DFT results

At the PW6B95-D3(BJ)//ωB97X-D3(BJ) level, the gas-phase ligand exchange Al(CH3)2Cl + Al(N(CH3)2)3 → Al(N(CH3)2)(CH3)Cl + Al(N(CH3)2)2(CH3) (remark: not checked against measurements) shows an enthalpy change of the reaction at 298 K of -11.6 kJ/mol.
According to DFT-HSE06, a Ti–Al defect pair (TiHf–AlZr) in HfO4Zr in Pc, no. 7 (polar orthorhombic phase, Hf and Zr in alternate (001) planes, charge 0, spin 1/2, about C1 symmetry, nucleus: Zr with 7 O at 2.03 to 2.46 Å, 2.46 Å from the atom with the most spin) (remark: a lower, rearranged state exists; the isotropic part is numerically unsure by about 3 MHz; the isotropic part lacks core polarization) has a ⁹¹Zr principal hyperfine coupling constant of smallest magnitude of 4.96 MHz, a ⁹¹Zr principal hyperfine coupling constant of intermediate magnitude of 5.42 MHz and a ⁹¹Zr principal hyperfine coupling constant of largest magnitude of 5.67 MHz.
According to optB88-vdW//rev-vdW-DF2, SiHI3* dissociation to SiI3* and H* on Mo/Si-terminated t-MoSi2(110) (remark: not checked against measurements) has a ΔE_rxn (species adsorbed separately) of -0.04 eV.
At the DFT-HSE06 level, a substitutional Y impurity at the Ge site (YGe) in rutile GeO2 (charge +1, spin 1, about C2v symmetry, nucleus: O with 2 Ge at 1.82 Å and 1 Y at 2.11 Å, 2.88 Å from the atom with the most spin, mean of 2 alike) shows a ¹⁷O A_iso of -2.22 MHz, an anisotropic part b of the ¹⁷O hyperfine interaction (A∥ = a_iso + 2b) of -1.70 MHz, a Voronoi spin population of the atom of 0.021 electrons, an atomic s spin population ρs (PAW sphere) of 0.001 electrons and an atomic p spin population ρp (PAW sphere) of 0.020 electrons.
At the rev-vdW-DF2 level, CH3OH* dissociation to CH3O* + H* on Cl/Ru(0001) with 5.9 Cl atoms/nm² (simulation cell of 1.02 nm² in the surface plane) (remark: not checked against measurements) shows a ΔE_rxn (species adsorbed separately) of 0.05 eV.
At the DD-r2SCAN level, a substitutional Si impurity at the P site (SiP) in GaP (spin-polarized, total moment 1 μB at charge state 0 and 0 μB at charge state -1) shows an ε(0/1-) − Ev of 0.25 eV and an Ec − ε(0/1-) of 2.11 eV. In experiments on GaP (F-43m), the defect level above the valence band is 0.204 eV (for Si, acceptor, P site, ground state). In experiments on GaP (zincblende, F-43m), the defect level above the valence band is 0.21 eV (for Si, acceptor, P site).
According to DFT-r2SCAN, MgZnO2:Mo (space group Pmc2₁) with Mo substituting 6.25% of Mg, [Mo_Mg] = 1.3×10²¹ cm⁻³ (ordered alloy, periodic array of neutral dopants, at the undoped r2SCAN lattice, site symmetry 1, no spin-orbit coupling) (remark: not checked against measurements; another form is close in energy, and other methods may prefer it) has a doped-to-undoped band velocity ratio at the Fermi surface, corrected for supercell band folding of 0.90, a spectral weight retained by the unfolded band at EF of 88 %, a Mo band character at EF of 9.9 % and a Fermi-surface band character from the original atom on the dopant site, before substitution of 0.6 %.
At the DFT-r2SCAN level, an In atom (bonded to 6 O; 3.35 Å from the defect) at an O vacancy holding two H (charge 0; as two H on metals; the missing O was bonded to 3 In; nearest metals In at 2.2 Å, In at 2.3 Å, In at 2.4 Å, In at 3.2 Å and In at 3.2 Å) in non-crystalline In2O3 (remark: such values missed their lab check, which had only other elements; a learned potential made the glass) shows a ¹¹⁵In quadrupolar coupling constant C_Q of -144 MHz and a quadrupole asymmetry parameter η of 0.62.
According to LAK on r2SCAN geometries, an In atom (neighbours O at 2.09, 2.13, 2.16, 2.23, 2.26 and 2.51 Å; nearest metal Ga at 3.12 Å; 3.73 Å from the defect) at an O vacancy holding one H (charge 0; as H on metal; the missing O was bonded to 1 In, 1 Ga and 1 Zn; nearest metals Ga at 1.7 Å, Zn at 2.2 Å, In at 2.6 Å, Zn at 3.1 Å and Zn at 3.5 Å) in amorphous InGaZnO4 with a low mass density of 5.53 g cm⁻³ (remark: not checked against measurements; a learned potential made the glass; the isotropic part lacks core polarization; this form is never the stable one in HSE06) has an a_iso(¹¹⁵In) of 38.1 MHz, a ¹¹⁵In HFCC (smallest-magnitude principal component) of 37.3 MHz, a ¹¹⁵In hyperfine interaction along the principal axis of second-strongest coupling of 37.7 MHz and a ¹¹⁵In A-tensor principal value (largest by absolute value) of 39.4 MHz.
According to HSE06-D3(BJ)//r2SCAN+rVV10, the etch step (*N)2(*NH)SiF + HF(g) → (*N)(*NH)SiF2 + *NH (HF breaking the Si-N back bond (to *N), with a neighbouring group of the surface as the proton's relay) on a-Si3N4 surface at coverages of 4.3 nm⁻² for NH2 and 4.3 nm⁻² for NH (fourfold-coordinated Si, initially 1.61 Å from F and 1.70/1.78/1.82 Å from its N neighbors, 1.82 Å bond dissociates, 1.16 nm² simulation cell) (remark: one patch of a glass that a learned potential made; one site of one small amorphous model; the surface is metastable, as it has a lower form) has a calculated pre-reaction bandgap of the thin slab with surface states of 4.55 eV, an E_HOMO (slab, before reaction, vs. vacuum) of -5.40 eV and an E_LUMO − E_vac of the slab before reaction of -0.85 eV.
According to ωB97M-V/SMD//B3LYP-D4, HF attack on a Zr(OH)3-OZr(OH)3 cluster representing ZrO2 with Zr–O bond rupture in aqueous medium (no explicit water beyond the model, etchant concentration 1 mol·L⁻¹, initial binding of the new group at the metal) (remark: this method missed its lab check; the metal has fewer neighbors than in many solids, so may react far more easily than its film; the metal may hold too few waters; ωB97M-V's barriers on metals are below measured ones; forms with a further bridge, which can be much lower, were left out) has a ΔG‡ component at 25 °C from the electronic energy in vacuum of 50.8 kJ/mol, a continuum solvation correction ΔΔG_solv to the free-energy barrier at 25 °C of 24.1 kJ/mol, a zero-point correction to the Gibbs free energy barrier at 25 °C of -12.1 kJ/mol, a thermal enthalpy term in the activation free energy at 25 °C of -2.3 kJ/mol and a ΔG‡ − ΔH‡ at 25 °C (entropic term, −TΔS‡) of 4.1 kJ/mol.
At the DD-r2SCAN level, a substitutional vanadium impurity at the Hf site in zircon-type HfO4Si (spin-polarized, total moment 1 μB at charge state 0 and 2 μB at charge state -1) shows a generalised configuration coordinate offset ΔQ between the 0 and -1 charge states of 2.50 amu^½ Å and a maximum atomic displacement between charge states 0 and -1 of 0.34 angstrom.
According to HSE06 on r2SCAN geometries, an O atom (bonded to 3 Ga at 1.86 to 1.88 Å) in indium gallium oxide (amorphous, 1 In per 5 Ga) (sample 8, generated by quenching, no defect introduced) (remark: such values missed their lab check; a learned potential made the glass) has a ¹⁷O C_Q of 5.49 MHz.
According to HISS, H interstitial in an amorphous Ga-Sn mixed oxide (Ga:Sn = 1:1 by moles of metal) (remark: a learned potential made the glass; not checked against measurements; some of its traps are shallow in r2SCAN, and may ionise in a larger cell) has a site-to-site spread (1σ) in the energy of an OH group next to two trapped electrons, referenced to the hydride, for charge state -1 of 0.50 eV.
According to DFT-HSE06, a substitutional H impurity at the F site (HF) in beta-F3Y (8d lattice site, coordination shell of 3 yttrium and 8 fluorine atoms, mean neighbour distance 2.55 Å) has a nearest-neighbour H–Y distance, charge state -3 of 2.05 angstrom, a Δr(H) from the lattice site, q = -3 of 0.92 angstrom, a nearest-neighbour H–Y distance, charge state -4 of 2.06 angstrom and a Δr(H) from the lattice site, q = -4 of 0.97 angstrom.
At the DFT-r2SCAN level, Sn on Ge's site next to interstitial F in zinc-blende SiGe in F-43m (an ordered alloy, charge +1, C1 but nearly Cs symmetry, local vibrational mode: the 2nd highest of 5 found about its light atoms, mostly of atoms other than the defect's F) (remark: the defect has a further local mode, which wasn't calculated) shows a mode frequency (harmonic) of 430 cm⁻¹, a harmonic mode frequency ω (64-site supercell, Brillouin zone sampled at one point) of 430 cm⁻¹ and an ω_harm (²⁸Si → ³⁰Si at one Si 1.68 Å from defect F) of 425 cm⁻¹.